DFT results

We ran ωB97X-D3(BJ) on the transition state of the gas-phase abstraction Co(EtCp)2 + H → Co(cyclo[C(CHCH3)CHCHCHCH])(EtCp) + H2 (triplet path) and found that its magnitude of the imaginary frequency is 1362 cm-1, its total Hirshfeld charge on the first reactant's atoms is 0.04 e and its net spin population on the first reactant's atoms is 1.49. We ran ωB97X-D3(BJ) on the transition state of the gas-phase protolysis Co(EtCp)2 + HCOOH → Co(EtCp)(HCOO) + EtCpH (doublet path; EtCpH: 1-ethylcyclopentadiene) and found that its magnitude of the imaginary frequency is 1511 cm-1, its total Hirshfeld charge on the first reactant's atoms is 0.05 e and its net spin population on the first reactant's atoms is 0.98. When the transition state of the gas-phase protolysis Ti(N(CH3)2)2Cl2 + HCOOH → Ti(N(CH3)2)2(HCOO)Cl + HCl (singlet path) is calculated with ωB97X-D3(BJ), the magnitude of the imaginary frequency is 117 cm-1 and the total Hirshfeld charge on the first reactant's atoms is 0.07 e. We ran ωB97X-D3(BJ) on the transition state for gas-phase ligand exchange between CoCl2 and SiH(CH3)3 to give CoHCl and SiCl(CH3)3 (quartet path) and found that its magnitude of the imaginary frequency is 160 cm-1, its Co-Si distance (additional bond between the two reactants) is 2.96 Å, its Co-Si Mayer bond order (additional bond between the two reactants) is 0.19, its total Hirshfeld charge on the first reactant's atoms is -0.08 e and its net spin population on the first reactant's atoms is 2.88. We ran ωB97X-D3(BJ) on the transition state of the gas-phase protolysis MoH(CH3O)Cp2 + CH3OH → Mo(CH3O)2Cp2 + H2 (singlet path) and found that its magnitude of the imaginary frequency is 1222 cm-1, its Mo-H distance (additional bond between the two reactants) is 1.95 Å, its Mo-H Mayer bond order (additional bond between the two reactants) is 0.20 and its total Hirshfeld charge on the first reactant's atoms is 0.05 e. When the transition state for gas-phase ligand exchange between SnCl4 and BBr3 to give SnBrCl3 and BBr2Cl (singlet path) is calculated with ωB97X-D3(BJ), the magnitude of the imaginary frequency is 22 cm-1 and the total Hirshfeld charge on the first reactant's atoms is 0.10 e. We ran ωB97X-D3(BJ) on TS(RhCl3 + H2O → RhH(OH)Cl3, gas-phase oxidative addition) (triplet path) and found that its magnitude of the imaginary frequency is 957 cm-1, its total Hirshfeld charge on the first reactant's atoms is -0.01 e and its net spin population on the first reactant's atoms is 1.71. We ran ωB97X-D3(BJ) on the transition state of the gas-phase abstraction Ru(cymene)(chd) + OH → Ru(cyclo[C(CH(CH2)(CH3))CHCHC(CH3)CHCH])(chd) + H2O (doublet path; chd: 1,3-cyclohexadiene, cymene: p-cymene) and found that its magnitude of the imaginary frequency is 869 cm-1, its total Hirshfeld charge on the first reactant's atoms is 0.11 e and its net spin population on the first reactant's atoms is 0.37. When the transition state for gas-phase ligand exchange between Al(C2H5)3 and SiCl(CH3)3 to give Al(C2H5)2Cl and Si(CH2CH3)(CH3)3 (singlet path) is calculated with ωB97X-D3(BJ), the magnitude of the imaginary frequency is 213 cm-1, the Al-Si distance (additional bond between the two reactants) is 2.90 Å, the Al-Si Mayer bond order (additional bond between the two reactants) is 0.12 and the total Hirshfeld charge on the first reactant's atoms is -0.12 e. We ran B3LYP-D4/C-PCM on the first transition state in the aqueous cleavage of the W-O bond of WO2(OH)-OWO2OH (a cluster model of WO3) by HO2⁻ (keeping its O-O bond) (3 further explicit waters, etchant at 1 mol/L, a path on which the metal first binds the new group; at this point: W-O forms) and found that its magnitude of the imaginary frequency is 38 cm-1.